Task: estimate the ωB97X-D3(BJ) result for the gas-phase silylation MnCp2 + SiH4 → Mn(SiH3)Cp + CpH (remark: a ground state's spin is unsure).
Answer: Mn-C distance (reacting bond in the first reactant) 2.39 Å, Mn-C Mayer bond order (reacting bond in the first reactant) 1.41 and Hirshfeld charge on the Mn in the first reactant 0.37 e